Simulation summary

GLLB-SC predicts that NaSbF6 (sodium hexafluoroantimonate) in Fm-3m has a mean electron mass of 1.35 electron masses.
PBEsol gives ordered YSc0.5Ga0.5N2 in P4mm (remark: doubtful: the gap is so narrow that the bands may be inverted) a mean electron mass of 0.19 electron masses.
PBEsol predicts that ScTaO4 (scandium tantalate) in P-4m2 (remark: doubtful) has a mean electron mass of 0.65 electron masses.
revPBE+D3 gives BiSbSe2Te in R3m a mean electron mass of 0.13 electron masses.
PBE+D3(BJ) gives ordered AlSe0.75S0.25 in P3m1 a mean electron mass of 0.48 electron masses.
PW91 gives monoclinic lithium metaborate (at 2 GPa) a mean electron mass of 0.63 electron masses.
vdW-DF predicts that ordered Ba0.5Sr0.5ZrO3 in Pmm2 has a mean electron mass of 0.58 electron masses.
PBE predicts that K3S2O in P3 (+1.6% biaxial strain in the (0001) plane) has a mean electron mass of 0.47 electron masses.
LDA gives SnPSe3 in P21/c (-3% uniaxial strain along [100], other dimensions held) (remark: doubtful: the k-points may have missed a band edge, or a crossing of bands) a mean electron mass of 0.43 electron masses.
revPBE predicts that ordered Mg0.5Zn0.5O in P3m1 has a mean electron mass of 0.25 electron masses.
LDA gives Li2SrGeS4 in I-42m (+0.8% biaxial strain in the (001) plane) a mean electron mass of 0.41 electron masses.
GFN1-xTB (tight binding) predicts that titanium dioxide(B) in C2/m (+2.4% biaxial strain in the (001) plane) (remark: doubtful) has a mean electron mass of 2.76 electron masses. Experimentally, unstrained TiO2 (anatase, I41/amd) has an electron mass of 1 m_e (smallest effective mass, slightly oxygen-deficient).